{"formula": "gaseous MnH(CO)4", "case": "name: tetracarbonylhydridomanganese", "xc": "ωB97M-V//ωB97X-D3(BJ)", "remark": "not checked against measurements; unsure, as CCSD(T) disagrees", "EA_adiab [eV]": 1.95}